rhombohedral Zr$_{4}$CrN$_{5}$ [R$\bar{3}$m], ε_[0001] = +2.4%, uniaxial
functional: DFT (PBEsol)
mean lateral strain ε$_{lat}$: -0.631 %

tetragonal Ca$_{3}$Cu$_{2}$O$_{4}$Cl$_{2}$ [I4/mmm], (100)-plane biaxial strain: +1%
functional: DFT (PBEsol)
DOS within ~0.4 eV of E$_{F}$: 0.148 states/eV per atom
energy difference ΔE with respect to the unstrained lattice: 0.919 meV/atom
mean in-plane stress σ$_{∥}$ (positive = tensile): 1.262 GPa

rhombohedral Ta$_{2}$W$_{3}$Mo$_{2}$ [R$\bar{3}$m], (0001)-plane biaxial strain: -2%
functional: PBEsol+DMFT
calculated band gap E$_{g}$: 0.0 eV

monoclinic Ag$_{2}$CdSiS$_{2}$Se$_{2}$ [C2], (001)-plane biaxial strain: +1.6%
functional: mBJ
calculated lowest direct band-gap energy E$_{dir}$: 1.902 eV

tetragonal Zr$_{2}$VSi$_{2}$ [P4/mbm]
functional: PET-OMat-S (machine-learned potential)
isotropic shear modulus μ (Hill approximation): 94.02 GPa
E$_{Hill}$: 231.1 GPa
second-order elastic constant C$_{11}$: 248.3 GPa
second-order elastic constant C$_{12}$: 100.7 GPa
second-order elastic constant C$_{13}$: 90.12 GPa
second-order elastic constant C$_{33}$: 224.3 GPa

clinopyroxene CaFeSi$_{2}$O$_{6}$, (001)-layered antiferromagnetic order
functional: LAK
remark: doubtful: it includes the strain energy of another functional's geometry
energy relative to the ferromagnetically initialized state: -79.59 meV per Fe atom

rhombohedral AuAgO$_{2}$ [R$\bar{3}$m]
functional: RPA@r²SCAN
formation enthalpy: 0.2 eV atom⁻¹

cubic Rh$_{7}$Si [Fm$\bar{3}$m]
functional: DFT (r2SCAN)
formation enthalpy: -0.2 eV atom⁻¹

Cd2PbS3 [I4/mmm]
functional: hybrid DFT (HSE06)
calculated band gap E$_{g}$: 0.4 eV

tetragonal Cu$_{5}$Hg$_{2}$Al [I4/mmm]
functional: TM
remark: doubtful: the cell isn't fully relaxed
formation enthalpy: 0.0 eV atom⁻¹

rhombohedral InBiS$_{2}$ [R$\bar{3}$m]
functional: OFR2
volume: 25 Å^3/atom

orthorhombic SrSn$_{2}$Se$_{3}$ [Immm], ε_[010] = -1.2%, uniaxial
functional: PET-OMAD-S (machine-learned potential)
energy difference ΔE with respect to the unstrained lattice: 1.585 meV/atom
σ (uniaxial, tension positive): -1.554 GPa

Li3MoO3Br3 [R3]
functional: WC
electron effective mass: 1.88 mₑ

Y6In2N [Fm-3m]
functional: DFT (PBEsol)
volume: 24 Å^3/atom

tetragonal Ru$_{2}$RhNiAl$_{4}$ [P4mm]
functional: DFT (PBEsol)
volume: 13 Å^3/atom

orthorhombic Ta$_{3}$W$_{2}$Mo [Cmmm]
functional: DFT (r2SCAN)
calculated band gap E$_{g}$: 0.0 eV

tetragonal SnPtS$_{4}$ [P$\bar{4}$m2], ε_[001] = +3%, uniaxial
functional: r²SCANh
calculated band gap E$_{g}$: 2.2 eV

Cu2HgGeSeTe3 [Cm]
functional: DFT (r2SCAN)
formation enthalpy: -0.2 eV atom⁻¹

FeBr3 [R-3]
functional: LAK
calculated lowest direct band-gap energy E$_{dir}$: 1.324 eV

orthorhombic CsRb$_{3}$P$_{2}$Cl$_{10}$ [Pmm2]
functional: hybrid DFT (HSE06)
calculated lowest direct band-gap energy E$_{dir}$: 4.122 eV

rhombohedral SnSi$_{8}$C [R3m], P = 9 GPa
functional: MACE-MPA-0 (machine-learned potential)
volume: 18 Å^3/atom

VRe [P21/m]
functional: DFT (r2SCAN)
density ρ: 14.15 g/cm3
mean distance to the closest neighbouring atom: 2.562 angstrom
lattice parameter along the a axis: 2.653 angstrom
b: 4.284 angstrom
lattice parameter c: 4.984 angstrom
angle between the a and c axes of the conventional cell: 100.7 deg

monoclinic C$_{6}$H$_{15}$N$_{3}$O$_{7}$ [P2$_{1}$], P = 1 GPa
functional: HSE06+D3(BJ)
calculated band gap E$_{g}$: 5.5 eV

tetragonal CaTiO$_{3}$ perovskite, ε_[110] = -1.5%, uniaxial
functional: SOGGA11
remark: doubtful
m$_{h}$* (harmonic average over directions): 1.974 mₑ